DFT results

Ag<sub>3</sub>SF<sub>2</sub> (Immm)
functional: r²SCAN
remark: metallic, and in good metals electrons carry most of the heat
electronic thermal conductivity by Wiedemann Franz at 300 K: 9.5 W/(m K)
bulk over shear modulus: 8.76
longitudinal sound speed: 3.59 km/s
transverse sound speed: 1.13 km/s
mean sound speed: 1.29 km/s
Debye temperature: 152 K
minimum lattice thermal conductivity: 0.51 W/(m K)

IrGa (C2/m)
functional: r²SCAN
mean interband ε2 from 800 to 2500 nm: 23

Ba4MnSb4 (P42/nmc)
functional: r2SCAN+rVV10
energy of formation: -1.04 eV/atom

YAuZn (P6<sub>3</sub>/mmc)
functional: r²SCAN
reflectance (450 nm): 43 %
reflectance (550 nm): 60 %
reflectance (633 nm): 60 %
reflectance (650 nm): 60 %

Ba<sub>3</sub>Al<sub>2</sub>Bi<sub>4</sub> (C2/c)
functional: HSE
calculated band gap: 0.79 eV

ZrTe<sub>2</sub> (R-3m)
functional: r2SCAN+rVV10
electrons per atom (filled shells, Zr 4d): 2.8
electrons per atom (filled shells, Te 5s): 1.8
band centre from the Fermi level (filled shells, Te 5s): -11.04 eV
electrons per atom (filled shells, Te 5p): 4.4
band centre from the Fermi level (filled shells, Te 5p): -2.61 eV

Rb3NaCo2Br8 (P-3m1, no. 164)
functional: r2SCAN+U+rVV10
net moment: 0.00 μB/atom

BaMg<sub>3</sub>Ni (Pm-3m)
functional: r²SCAN
electrons per atom (filled shells, Ba 5p): 6.0
band centre from the Fermi level (filled shells, Ba 5p): -13.96 eV
electrons per atom (filled shells, Ni 3d): 9.2
band centre from the Fermi level (filled shells, Ni 3d): -1.55 eV

CrTi<sub>6</sub>O<sub>12</sub> (P-1)
functional: r2SCAN+U
nearest neighbours (Ti–O): 1.89 Å
nearest neighbours (Cr–O): 1.95 Å

Ba<sub>4</sub>Zn<sub>3</sub>Ga<sub>5</sub> (P-6m2)
functional: r²SCAN
volume: 28.7 Å³/atom

Th(SO<sub>4</sub>)(TeO<sub>3</sub>) (P2<sub>1</sub>/c)
functional: r²SCAN
energy above hull: 0.0 meV/atom
cohesive energy: 5.33 eV/atom
density: 5.72 g/cm³
formation energy with spin-orbit coupling: -2.223 eV/atom

Sc<sub>3</sub>Pt<sub>2</sub>Si<sub>4</sub> (C2/m)
functional: r²SCAN
shear modulus: 65.2 GPa
Young's modulus: 168 GPa
Poisson ratio: 0.29
density: 7.00 g/cm³
hydrostatic bulk modulus: 128 GPa
universal anisotropy index: 0.43